First-principles data

| formula | space group | case | theory | remark | result |
|---|---|---|---|---|---|
| matlockite-type SrFCl | P4/nmm, #129 | - | DFT-PBEsol | - | m_h* (harmonic average over directions) 1.438 m_0 |
| CdMgSSe | P3m1, #156 | +1.5% biaxial strain in the (11-20) plane | DFT (LDA) | - | m_h* (harmonic average over directions) 0.349 m_0 |
| B₂AlP₂As | P3m1, #156 | - | DFT-PBE | - | m_h* (harmonic average over directions) 0.337 m_0; Hill shear modulus 83.48 GPa; VRH Young's modulus 200.2 GPa; elastic stiffness coefficient c11 224.3 GPa; elastic stiffness coefficient c12 44.57 GPa |
| InS (indium monosulfide) | - | 2D sheet, -0.5% biaxial strain in its plane | DFT-PBE | - | m_h* (harmonic average over directions) 0.583 m_0 |
| ordered Ge₀.₂₅Si₀.₇₅ | Pmm2, #25 | at 4 GPa | DFT-PBEsol | doubtful: the gap is so narrow that the bands may be inverted | m_h* (harmonic average over directions) 0.191 m_0 |
| ScIn3O6 | R-3 | - | DFT-PBE | doubtful | m_h* (harmonic average over directions) 2.342 m_0 |
| Sr2ScNbO6 | I4/m | - | revPBE | doubtful | m_h* (harmonic average over directions) 2.207 m_0 |
| WMo₃Se₂Te₆ | Imm2, #44 | +2.25% shear strain between [001] and [100] | r2SCAN+rVV10 | doubtful | m_h* (harmonic average over directions) 0.733 m_0 |
| PbHgSe2 | - | sheet | GLLB-SC | - | m_h* (harmonic average over directions) 0.122 m_0 |
| Mg₄S₂SeTe | P3m1, #156 | - | DFT-PBE | - | m_h* (harmonic average over directions) 0.486 m_0; Hill shear modulus 15.89 GPa; VRH Young's modulus 42.69 GPa; elastic stiffness coefficient c11 69.34 GPa; elastic stiffness coefficient c12 36.34 GPa |
| SnMgO₂ | P2₁/m, #11 | - | DFT-r2SCAN | - | m_h* (harmonic average over directions) 1.259 m_0 |
| SnGe3S4 | Pm | - | DFT (LDA) | - | m_h* (harmonic average over directions) 0.429 m_0 |